Calculated properties

| compound | system | method | remark | E_B, positive when bound, relative to interstitial H 5.0 Å deep in amorphous SiO2, E_F at the centre of the amorphous InGaZnO4 gap [eV] |
|---|---|---|---|---|
| an O vacancy with added H near the interface of amorphous SiO2 on amorphous InGaZnO4 (model 2) | 0.5 Å into the amorphous InGaZnO4 from interface 2 | r²SCAN | one site in one model; the defect moves or rebonds away from this site; a lower structure may be missing; the passivant doesn't stay bonded at the defect; binding against interstitial H probably comes from the glass's unlike sites, not an attraction; includes a wider rearrangement of the stack; not checked against measurements | -0.11 |